Formula  System  Theory  Remark  Result
(101) face of α-cristobalite (SiO2) bearing 4.9 chlorine atoms per square nanometer  reaction MoCl5 → MoCl4(Cl)* + Cl* (in which the surface's Si-Cl bond parts, with what it took from the surface in brackets), lateral cell area: 1.63 nm²  r²SCAN+rVV10  not checked against measurements  reaction energy (from the separated reactants to the adsorbed products) -0.37 eV
bare (110) face of molybdenum  reaction Mo(CO)6 → Mo(CO)6* (between the inhibitors) at a full inhibitor layer of iodoethane (bound by EtI → C2H5* + I*; 2.6 per nm²), less one molecule per cell,, lateral cell area: 1.54 nm²  rev-vdW-DF2//r²SCAN+rVV10  not checked against measurements; the inhibitors move aside, over an unknown barrier  reaction energy (from the separated reactants to the adsorbed products) -3.75 eV
hydroxylated (-111) surface of monoclinic ZrO2, with 4.5 bridging OH groups per nm²  reaction [C2H5O]* + MoCl5 → Cl* + [C2H5O]MoCl4 at a full inhibitor layer of ethanol (bound by EtOH + OH* → C2H5O* + H2O; 4.5 per nm²), less one molecule per cell,, lateral cell area: 1.33 nm²  HSE06-D3(BJ)//r²SCAN+rVV10  not checked against measurements; in the adsorbed product the ligand only bridges to the surface  reaction energy (from the separated reactants to the adsorbed products) -2.45 eV
amorphous MoO3 with 4.1 OH per nm² (a model of molybdenum's native oxide), carrying the product of Ru(PhEt)(Et-chd) → Ru(PhEt)* + Et-chd  reaction Ru(PhEt)* + H2 → RuH(PhEt·H)*, lateral cell area: 1.46 nm²  r²SCAN+rVV10  not checked against measurements; one patch of a glass that a learned potential made; the precursor's own reaction is doubtful  reaction energy (from the separated reactants to the adsorbed products) -0.04 eV
Si(100)-(2×1):Cl with one Cl per dimer atom  reaction RuCp2 → Ru(C5H5)* + C5H5* (opening one of the surface's Si-Si bonds; RuCp2 = bis(cyclopentadienyl)ruthenium), lateral cell area: 1.18 nm²  HSE06-D3(BJ)//r²SCAN+rVV10  not checked against measurements  reaction energy (from the separated reactants to the adsorbed products) 2.90 eV
disordered RuO2 layer on Ru(0001), with 3.8 OH per nm² (a model of ruthenium's native oxide), carrying the product of MoCl5 → MoCl4* + Cl*  reaction MoCl4* + H2 → MoHCl3* + HCl, lateral cell area: 1.57 nm²  rev-vdW-DF2//r²SCAN+rVV10  not checked against measurements; its electronic state is in doubt; one patch of a glass that a learned potential made; the precursor's own reaction is doubtful  reaction energy (from the separated reactants to the adsorbed products) 0.75 eV; reaction energy (from the separated reactants to the separated products) 1.52 eV; desorption energy of the gaseous product 0.77 eV
CoSi2(111) (bare, Si-Co-Si termination)  reaction [C6H6N]* + Ru(tmm)(CO)3 → [C6H6N]Ru(tmm)(CO)2* + CO (Ru(tmm)(CO)3 = tricarbonyl(trimethylenemethane)ruthenium) at a full inhibitor layer of aniline (bound by aniline → C6H6N* + H*; 3.6 per nm²), less one molecule per cell,, lateral cell area: 1.10 nm²  rev-vdW-DF2//r²SCAN+rVV10  not checked against measurements  reaction energy (from the separated reactants to the adsorbed products) -0.07 eV; reaction energy (from the separated reactants to the separated products) 1.43 eV
wurtzite CoO(0001) with 5.7 bridging OH per nm² (a model of cobalt's native oxide)  reaction Ru(tmm)(CO)3 → C7H5O3Ru* + H* (by C-H scission, and then H2O leaves to the gas; Ru(tmm)(CO)3 = tricarbonyl(trimethylenemethane)ruthenium) at a full inhibitor layer of 3-hexyne (bound by hexyne + H* → C6H11*; 2.8 per nm²), less one molecule per cell,, 1.40 nm² cell  rev-vdW-DF2//r²SCAN+rVV10  not checked against measurements; this method nearly closes the oxide's gap  reaction energy (from the separated reactants to the adsorbed products) 0.15 eV; reaction energy (from the separated reactants to the separated products) 0.93 eV